{"compound": "diamond cubic Si", "system": "selenium-selenium pair (Se_Si–Se_Si), charge +1, spin 1/2, about D3d symmetry, nucleus: Si with 3 Si at 2.32 to 2.35 Å and 1 Se at 2.40 Å, with the most spin, mean of 6 alike", "method": "hybrid DFT (HSE06)", "remark": "probably depends on the cell's size; sensitive to the k-mesh; the isotropic part lacks core polarization", "isotropic ²⁹Si hyperfine coupling a [MHz]": -14.2, "axial ²⁹Si hyperfine coupling b (A∥ = a + 2b) [MHz]": -5.44}
{"compound": "zinc-blende SiC", "system": "tungsten substituting for silicon (W_Si), 3C polytype, charge +1, spin 1/2, about D2d symmetry, nucleus: Si with 4 C at 1.88 to 1.89 Å, 4.36 Å from the atom with the most spin, mean of 4 alike", "method": "PBEsol on HSE06 geometries", "remark": "not a gapped ground state in this method; the isotropic part lacks core polarization", "isotropic ²⁹Si hyperfine coupling a [MHz]": -1.46, "axial ²⁹Si hyperfine coupling b (A∥ = a + 2b) [MHz]": -0.13}